r2SCAN predicts that the V(N)-H(i) associate in h-boron nitride (P6_3/mmc, #194) (at the measured lattice, charge 0, atom: B with 2 N at 1.44 to 1.51 Å, 1.3 Å from the defect) (remark: the vacancy's electrons may be shared out unevenly) has a ground-state Bader charge of B of 1.49 e and a B Bader charge variation ΔQ with respect to the perfect lattice of -0.73 e.